gray As (R-3m), -3% uniaxial strain along [11-20], other dimensions held by r2SCAN+D3(BJ) => average nearest-neighbor distance 2.483 angstrom, shortest As–neighbor distance in the first coordination shell 2.483 angstrom, distance from As to its farthest first-shell neighbor 2.514 angstrom